Simulation summary

the reactant complex of the gas-phase ligand exchange MoHCp(CO)3 + Al(CH3)3 → MoH(CH3)(CO)3 + Al(CH3)2Cp (singlet spin state) was studied in PBE0-D3(BJ)//ωB97X-D3(BJ) (remark: not checked against measurements), where its 298 K enthalpy referenced to the isolated reactants equals -37.6 kJ mol⁻¹.
The reaction SiH3CH3(g) → SiH2CH3* + H* (dissociative adsorption) at the two atoms of one dimer (bare Si and bare Si) on otherwise H-covered 3C-SiC(001)-2×1 (1.52 nm² cell) was studied in transition-state theory on HSE06-D3(BJ)//r²SCAN+rVV10 (remark: r2SCAN+rVV10 missed its lab check on barriers), where its log₁₀ of the rate of crossing the barrier from the gas, per free site, in s⁻¹, at p = 1 Torr and T = 1100 °C equals 4.2, its log₁₀ of the rate of crossing the barrier from the gas, per free site, in s⁻¹, at p = 1 Torr and T = 1350 °C equals 3.9, its log₁₀ of the rate of crossing the barrier from the gas, per free site, in s⁻¹, at p = 1 Torr and T = 1600 °C equals 3.7, its log10(k/s⁻¹) from the adsorbed state at 1100 °C equals 12.1, its log10(k/s⁻¹) from the adsorbed state at 1350 °C equals 12.1 and its log10(k/s⁻¹) from the adsorbed state at 1600 °C equals 12.2.
an O vacancy holding one H in amorphous Sn-Zn oxide (Sn:Zn = 1:2) (charge 0, with H bonded to Sn at 1.77 Å, Sn at 2.26 Å, and 2.53 Å from the nearest O) was studied in r²SCAN (remark: a learned potential made the glass), where its QTAIM charge of H equals -0.38 e.
cerium-doped β-Ga2O3 (C2/m) at a doping level of 6.3×10²⁰ cm⁻³ (1.67% of the gallium sites) (uncharged dopants in a regular array, each next to 6 oxygen atoms, r2SCAN lattice as before doping, SOC ignored) was studied in TASK on r²SCAN geometries (remark: not checked against measurements; dopant states pin the Fermi level, so the carrier count is an estimate), where its magnetic moment per dopant atom equals 0.83 μ_B, its Ce local moment equals 0.79 μ_B and its mag. moment on the atoms bonded to Ce equals -0.04 μ_B.
Within r²SCAN molecular dynamics, one impact of a neutral 25 eV Ar atom on bare Ru(0001) (incident along the normal, on a line that passes 1.49 Å from Ru at the top and 1.54 Å from Ru at the top, slab at 0 K, depths below the host's highest atom, negative above it) (remark: one trajectory, not a mean) is found to have a kinetic energy of the target slab 1.2 fs into the simulation of 0.00 eV, a kinetic energy of the target slab 7.1 fs into the simulation of 0.00 eV, a kinetic energy of the target slab 13 fs into the simulation of 0.00 eV, a kinetic energy of the target slab 19 fs into the simulation of 0.01 eV, a kinetic energy of the target slab 25.4 fs into the simulation of 0.15 eV and a kinetic energy of the target slab 31.9 fs into the simulation of 1.72 eV.
the aqueous cleavage of the W-O bond of WO2(OH)-OWO2OH (a cluster model of WO3) by F⁻ (1 further explicit water, etchant at 1 mol/L, a path on which the metal first binds the new group) was studied in ωB97M-V/SMD//B3LYP-D4 (remark: this method missed its lab check; rough, as its top isn't a saddle; the metal has fewer neighbors than in many solids, so may react far more easily than its film; the metal may hold too few waters; with so few waters the barrier may be far off; ωB97M-V's barriers on metals are below measured ones; forms with a further bridge, which can be much lower, were left out), where its ΔG‡ at 25 °C (maximum rise in G from the reactants or any prior minimum) equals 39.7 kJ mol⁻¹ and its log10 of the reaction rate per bond in 1/s from the Eyring equation at 25 °C with 1 M etchant equals 5.8.
Interstitial P in PtAl2 in Fm-3m (most stable site, P takes a site of Pt and pushes that atom out, P next to 8 Al, host Pt displaced off the lattice sites) was studied in r²SCAN, where its QTAIM atomic charge q(P) equals -2.49 e and its volume of the P atom's Bader basin equals 29.2 Å^3.
cleavage of C2H2* into CHC* + H* on a D0₂₃ ZrAl3(110) slab terminated by Al was studied in r²SCAN+rVV10//rev-vdW-DF2 (remark: the same calculation in rev-vdW-DF2 missed its lab check), where its activation energy from the adsorbed reactant equals 1.89 eV and its transition-state energy referenced to the vapor-phase reactant equals -0.89 eV.
Within LAK on r²SCAN geometries, In-site-doped InGaZnO4 (R3m, Lu/(Lu + In) = 6.25 at.%, N_Lu = 7.7×10²⁰ cm⁻³) (crystal with separate Ga and Zn layers, neutral dopants in a periodic supercell, undoped r2SCAN lattice parameters, without SOC) (remark: the same calculation in HSE06 missed its lab check) is found to have a calculated change in the gap between the host-like VBM and CBM on doping of 0.070 eV.
Within ωB97M-V without VV10//ωB97X-D3(BJ), gaseous Pt(vtms)(CO)2 (name: dicarbonyl(vinyltrimethylsilane)platinum) (remark: not checked against measurements) is found to have a static electronic polarizability (α_xx + α_yy + α_zz)/3 of 22.4 Å^3.
Within ωB97M-V//ωB97X-D3(BJ), gaseous Cr(CO)4(N2) (name: tetracarbonyl(dinitrogen)chromium) (remark: a ground state's spin is unsure) is found to have a ΔE_relax (cation, neutral geometry → cation geometry) of -0.65 eV.
The In–In complex (In_Hf–In_Hf) in monoclinic HfO2 (charge -1, spin 1/2, about C1 symmetry, nucleus: Hf with 7 O at 2.04 to 2.27 Å, 4.78 Å from the atom with the most spin) was studied in HSE (remark: this charge is never the stable one), where its net spin within the atom's Voronoi cell equals 0.001 electrons and its d-orbital spin population in the atom's PAW sphere equals 0.001 electrons.
an Al vacancy near the interface of a SiO2 layer on the polar faces of Al0.25Ga0.75N (5.8 Å deep in Al0.25Ga0.75N, measured from interface 1 (metal-polar (0001) face of Al0.25Ga0.75N against SiO2), 4 N neighbours) was studied in r²SCAN (remark: one site in one model; not converged with the cell's size; an unsure charge correction; the same calculation in HSE06 missed its lab check), where its E(-2/-3) − E_V, with E_V of Al0.25Ga0.75N equals 1.80 eV.
The etch step *ZrBr + HBr(g) → *ZrBr-Br + H (on 1 O), where Br is shared with Zr (HBr splitting its H-Br bond; once the site has reacted with 1 HBr) on clean m-ZrO2(-111) (periodic surface cell, 1.33 nm² in area) was studied in RPBE//r²SCAN+rVV10 (remark: not checked against measurements; a barrierless path may exist; a higher saddle may lie on the way; the saddle covers only a later part of the step), where its activation barrier from an intermediate equals 0.57 eV and its transition-state energy vs. reactants at infinite separation equals 0.01 eV.
An O atom (bonded to 2 In and 1 Ga; to 2 In, 1 Ga and 1 Zn without the defect; 2.74 Å from the defect) at an O vacancy (charge 0; the missing O was bonded to 1 Ga and 2 Zn; nearest metals Ga at 1.4 Å, Zn at 1.5 Å, Zn at 2.1 Å, Zn at 3.1 Å and In at 3.5 Å) in amorphous InGaZnO_x (In/Ga/Zn molar ratio 2/1/3) was studied in LAK on r²SCAN geometries (remark: such values missed their lab check; a learned potential made the glass), where its C_Q(¹⁷O) equals 4.12 MHz.
the ScN cluster model ScF2(H2O)-NHSc(OH)2(H2O) in the intermediate state of its Sc–N bond-breaking reaction with F⁻ in water (3 further explicit waters, etchant at 1 mol/L, a path on which the metal first binds the new group; at this point: with the bond whole and a new group other than water on the metal) was studied in B3LYP-D4/C-PCM, where its Sc–N distance to the leaving group equals 2.261 angstrom.
Br trapped at a vacancy of Si in cubic CoSi in P213, No. 198 (Br with 7 Co and 6 Si neighbors) was studied in PBEsol on rescaled r²SCAN geometries (remark: not checked against measurements; the small cell strains the interstitial, raising its energy), where its binding energy of interstitial bromine to the vacancy excluding ZPE (positive for attraction) equals 8.39 eV and its vacancy trap binding energy for the bromine interstitial (attraction positive, r2SCAN ZPVE included) equals 8.39 eV.
Ge-site Na (Na_Ge) in triclinic ordered GeSe0.75S0.25 in P-1, No. 2 (chemically ordered alloy, 2i lattice site, coordination shell of 1 S and 2 Se with mean radius 2.53 Å) was studied in r²SCAN+rVV10 with HSE06 band edges (remark: this method missed its lab check), where its highest stable charge state equals 0.00 e and its lowest stable charge state equals -1 e.
Within HSE, the vacancy–Ga complex (V_Al–Ga_Al) in α-Al2O3 in R-3c, No. 167 (charge 0, spin 3/2, about C1 symmetry, nucleus: Al with 6 O at 1.82 to 1.98 Å, 4.69 Å from the atom with the most spin, mean of 2 alike) (remark: a state with opposed spins is lower; the ground state is unsure) is found to have an e²qQ/h of ²⁷Al of 3.18 MHz, a η_EFG of 0.71, a net spin within the atom's Voronoi cell of -0.006 electrons, a s contribution to the site's PAW-sphere spin magnetisation of -0.003 electrons and a p-orbital spin population in the atom's PAW sphere of -0.004 electrons.
Within LAK on r²SCAN geometries, Pb-substituted InGaZnO4 (R3m, 25% of the In sublattice, 3.1×10²¹ cm⁻³) (crystal with separate Ga and Zn layers, neutral dopants in a periodic supercell, undoped r2SCAN lattice parameters, without SOC) (remark: not checked against measurements; its carriers are neither clearly free nor bound) is found to have a mean energy of the minority-spin Pb s level in the conduction band (above the valence band edge) of 2.21 eV, a bottom of the minority-spin Pb s level in the conduction band (above the valence band edge) of 1.43 eV, a top of the minority-spin Pb s level in the conduction band (above the valence band edge) of 2.51 eV, a filling of the minority-spin Pb s level in the conduction band of 15 % and a share on Pb of the minority-spin Pb s level in the conduction band of 36 %.
Within GGA-PBEsol, randomly placed Si atoms on Zr sites in ZrSi2 in Cmcm (5.9 per 100 lattice sites, or 18% of the Zr sites) (remark: many defects may have changed form on relaxing; not fully relaxed) is found to have a shortest Zr–Zr distance of 3.43 angstrom, a shortest Zr–Si distance of 2.63 angstrom and a shortest Si–Si distance of 2.26 angstrom.
Within rev-vdW-DF2, Al(acac)(CH3) adsorbed on the Al termination of NiAl(100) (acac: acetylacetonate) is found to have a d_min(C–Al), adsorbate C to surface Al of 2.07 angstrom, a d_min(O–Al), adsorbate O to surface Al of 1.83 angstrom, a largest Al-C bond length inside the adsorbate of 2.48 angstrom, a d_max(C-C) within the adsorbate of 1.52 angstrom, an internal Al-O bond length of the adsorbate of 1.85 angstrom and an internal C-O bond length of the adsorbate of 1.60 angstrom.
Within r²SCAN, interstitial hydrogen near the interface between Al2O3 and Ge(001) (4.6 Å into the amorphous Al2O3 from interface 1, the upper (001) face of Ge against Al2O3, bonded to 1 O at charge +1, bonded to 2 Al at charge -1, Fermi level at the VBM of Ge, against H2 molecules) (remark: one site in one model; includes a wider rearrangement of the stack; not checked against measurements) is found to have a ΔE_f, charge state +1 of -0.84 eV.
Within DD-PBE0 on r²SCAN+rVV10 geometries, Sc_Mg + V_Mg co-doped rocksalt MgO (4 and 2 per 16 f.u.) (lowest-energy configuration found, relaxed to zero stress, space group C2/m) (remark: not checked against measurements) is found to have a calculated band gap E_g of 7.3 eV.